Task: estimate the mBEEF result for Cs2SnHgBr6 (R-3, rhombohedral) (remark: doubtful).
Answer: mean electron mass 0.19 m_e

Q: What does DFT-LDA give for MgAl2Se4 (I-42m, tetragonal)?
A: The mean electron mass is 0.18 m_e.